We ran MACE-MPA-0 (machine-learned potential) on SrPbAlNbO6 (F-43m) (remark: doubtful: the cell and its end members may not have kept one structure) and found that its enthalpy of mixing ΔH_mix from the Fm-3m end members Sr2AlNbO6 and Pb2AlNbO6 is -4.008 meV per atom.